DFT results

1. ordered Si0.5Ge0.5 in Iba2, #45: Tersoff (force field) alloy formation energy referenced to the Ia-3 phases of silicon and germanium 8.932 meV atom⁻¹
2. ordered Si0.625Ge0.375 in P1, #1: PET-OMAD-S (machine-learned potential) alloy formation energy referenced to the Ia-3 phases of silicon and germanium 14.29 meV atom⁻¹